First-principles data

DD-RSH-CAM gives Hf on Si's site in diamond cubic Si [Fd-3m] (remark: not converged with the cell's size; a charge may not be stable) a ZPL position for electron capture by a center of charge +1 of 0.93 eV, a structural relaxation energy after a defect of charge +1 captures an electron of 0.18 eV, a mean energy of the phonons coupled to electron capture by a center of charge +1 of 34 meV, a lower-bound Huang-Rhys factor for capture of an electron by the defect with charge +1 of 5.2, a classical barrier height Eb for radiationless electron capture at defect charge +1 of 0.80 eV and a free-to-bound emission peak (radiative electron capture, initial q = +1) of 0.75 eV.